DFT results

Formula	Symmetry	System	Theory	Remark	E$_{surf}$ [J/m^2]
YSi2	P6/mmm	(10-11) surface, 15.7 Å film	r²SCAN+SOC	doubtful: it includes the strain energy of another functional's geometry	0.63
orthorhombic RbAu$_{2}$PSe$_{4}$	No. 23	(010) face, 12.0 Å film	r²SCAN	-	0.11
Au2Zn2In	P4/mbm	(100) surface, 3.9 Å film	PBEsol+SOC	-	0.99
Ca2Pt2Sn	Immm	(100) surface, 8.9 Å film	PET-MAD-S 1.6 (machine-learned potential)	-	1.00
Ti5TaRu6	Immm	(001) surface, 13.0 Å film	r²SCAN	-	2.68
tetragonal ordered Mg$_{0.4}$Zn$_{0.6}$S	No. 119	(100) face, 5.8 Å film	SevenNet-0 (machine-learned potential)	-	0.56
cubic Hf$_{6}$Zr$_{2}$N	No. 225	(111) face, 20.6 Å film	r²SCAN	-	1.88
tetragonal Nb$_{5}$Se$_{4}$	No. 87	(110) face, 20.9 Å film	HSE03	doubtful: it includes the strain energy of another functional's geometry	0.62
tetragonal ScZrZn$_{2}$	No. 123	(110) face, 4.6 Å film	r²SCAN	-	1.63
orthorhombic ZrPdSb	No. 62	(001) face, 11.9 Å film	r²SCAN+SOC	doubtful: it includes the strain energy of another functional's geometry	1.49
Sr2Pt2InSn3	Cm	(010) surface, 6.6 Å film	HSE06	doubtful: it includes the strain energy of another functional's geometry	0.91
monoclinic CsBeCl$_{3}$	No. 12	(110) face, 7.0 Å film	r²SCAN	-	0.13
monoclinic PbGe$_{2}$F$_{6}$	No. 12	(010) face, 6.9 Å film	HSE06	doubtful: it includes the strain energy of another functional's geometry	-0.05
tetragonal Au$_{5}$Ag$_{4}$Ge	No. 123	(101) face, 8.6 Å film	r²SCAN+SOC	doubtful: it includes the strain energy of another functional's geometry	0.99
trigonal SrAg$_{2}$Te$_{2}$	No. 164	(11$\bar{2}$0) face, 13.9 Å film	HISS	doubtful: it includes the strain energy of another functional's geometry	0.39
rhombohedral ordered In$_{0.2}$Ga$_{0.8}$P	No. 160	(11$\bar{2}$0) face, 7.8 Å film	r²SCAN+D3(BJ)-ATM	doubtful: it includes the strain energy of another functional's geometry	0.92